Calculated properties

MgHf3N4 [Pm-3m]
functional: r2SCAN
r2SCAN square-wire resistivity ρ (w = 8 nm, T = 300 K): 24.6 μΩ·cm

zirconium aluminum nitride Zr₃AlN [Cmcm, #63]
functional: r2SCAN
r2SCAN square-wire resistivity ρ (w = 8 nm, T = 300 K): 21.6 μΩ·cm